Calculated properties

| compound | space group | theory | B0 [GPa] |
|---|---|---|---|
| MgPd₅Al₄ | P4/mmm | PET-OMat-S (machine-learned potential) | 128 |
| Au₃NbSe₄ | P-43m | PET-MAD-S 1.6 (machine-learned potential) | 44 |
| Rb₂BaSnI₆ | R3 | HSE | 13 |
| Mg₂Au₄SeS₇ | P1 | PET-OMat-S (machine-learned potential) | 57 |